Calculated properties

Calculations on Mg$_4$HfAg$_5$ (P4/mmm) with BEEF-vdW yield a density of states within about 0.2 eV of the Fermi level of 0.470 states/eV per atom.

Calculations on a neutral cerium vacancy defect in CeRu2Ge2 (#139) (supercell of 25 atoms) with r2SCAN yield a density of states within about 0.4 eV of the Fermi level of 0.937 states/eV per atom, a spin polarisation near the Fermi level of 42.75 %, a net spin moment of the cell of 3.247 μB and a largest spin moment on one atom of 0.778 μB.

With HSE06, we obtain for Sb substituting for P (site 1 of 2) in sodium yttrium pyrophosphate (P21) (1/8 substitution) a computed widest gap near the Fermi level of 5.610 eV and a computed gap between filled and empty levels of 5.610 eV.

Calculations on the (100) surface of Cd2Zn3S3Se2 (Imm2) (6.0 Å film) with WC yield a computed smallest direct gap of 1.987 eV.

With r2SCAN+SOC, we obtain for a (110)-oriented HgZnSeTe surface (Pmn2$_1$) (film thickness 7.7 Å) an ionization energy of 5.57 eV.

With HSE06, we obtain for a Ga dopant on a Nb site (GaNb) in orthorhombic perovskite potassium niobate (on 1 of 6 sublattice sites) a computed widest gap near the Fermi level of 2.742 eV, a computed gap between filled and empty levels of 0.389 eV, a net spin moment of the cell of 2 μB and a largest spin moment on one atom of 0.466 μB.

Calculations on a neutral In vacancy (site 4 of 4) in In4GaAl2N7 (Cm) (28-atom cell) with r2SCAN+rVV10 yield a net spin moment of the cell of 3 μB and a largest spin moment on one atom of 0.672 μB.

With HSE06, we obtain for a Rh dopant on a Si site (RhSi) in Cr3Si-type trimolybdenum silicide (on 1 of 8 sublattice sites) a substitution energy of 1.36 eV.

Calculations on PbSn$_2$S$_2$Se (Cmc2$_1$) with OFR2 yield a computed smallest direct gap of 0.393 eV.

With r2SCAN, we obtain for a neutral Si-on-Ge antisite (SiGe) in Sn$_2$GeSi (Ama2) (32 atoms per supercell) a mean outward shift of the defect site's first shell of neighbours of -0.036 Å and a largest shift of a host atom of 0.039 Å.

Calculations on a P dopant on a S site (PS) (site 3 of 3) in a sheet of Pt$_2$S$_3$Se (on 1 of 18 sublattice sites) with HSE06 (remark: doubtful: it includes the strain energy of another functional's geometry) yield a substitution energy of 1.31 eV.

With HISS, we obtain for S substituting for Se in Y6Te3Se2 (C2/m) (1 in 6) a density of states within about 0.4 eV of the Fermi level of 0.451 states/eV per atom.